Computed values

[HSE06] trigonal SnLiRbCl6 [P312]: calculated E_g (direct) = 4.462 eV
[HSE06] tetragonal ZnMg4O5 [I4/mmm], +1.2% (001) biaxial strain: calculated E_g (direct) = 5.375 eV
[vdW-DF2] monoclinic POFCl2 [P21/c], P = 4 GPa: calculated E_g (direct) = 5.555 eV
[optB88-vdW] rhombohedral SnCdPb2S4 [R3m]: calculated E_g (direct) = 0.601 eV
[HISS] SnGe5Si2 [Amm2]: calculated E_g (direct) = 0.679 eV
[DD-RSH-CAM] high-temperature tetragonal niobyl phosphate, +0.8% (100) biaxial strain: calculated E_g (direct) = 7.067 eV
[HSE12s] trigonal Ag2SrSe2 [P-3m1]: calculated E_g (direct) = 1.607 eV
[r2SCAN0] chalcopyrite CGSe, P = 0.5 GPa: calculated E_g (direct) = 2.260 eV [lab value: CuGaSe2 (chalcopyrite, I-42d) at ambient pressure: band gap 1.72 eV]
[B3PW91] orthorhombic PdK2S2 [Immm]: calculated E_g (direct) = 3.140 eV
[HISS+SOC] tetragonal Rb2Ca2SbBi [P4mm], using the K2Ca2SbBi cell parameters: calculated E_g (direct) = 1.778 eV
[HSE12] Y2SSe2 [Immm], on the lattice of Sc2SSe2: calculated E_g (direct) = 1.966 eV
[r²SCAN] rhombohedral TlRb2NaCl6 [R-3]: calculated E_g (direct) = 2.547 eV
[B1WC] tetragonal AlPS4 (aluminium thiophosphate) [I-4], +1% (001) biaxial strain: calculated E_g (direct) = 3.772 eV
[r2SCAN+D3(BJ)] tetragonal Sc2LiNaTe4 [I-4]: calculated E_g (direct) = 2.454 eV
[vdW-DF-cx] ZnSe [P3m1], +1% biaxial strain in the (0001) plane: calculated E_g (direct) = 1.264 eV [lab value: unstrained ZnSe (F-43m): band gap 2.6 eV (0 K)]
[HSE03] rhombohedral ZnPb3Se2Te2 [R-3m]: calculated E_g (direct) = 0.766 eV, reciprocal of the direction-averaged inverse hole effective mass = 0.183 m₀